DFT results

rSCAN run on 2H-carborundum (P63mc, hexagonal), input structure: wurtzite (B4) (remark: doubtful: it includes the strain energy of another functional's geometry) finished: ΔE relative to R3m = 3.97 meV per atom
PBE run on WS2 (Pa-3) (remark: doubtful: it includes the strain energy of another functional's geometry) finished: ΔE relative to R3m = 679.6 meV per atom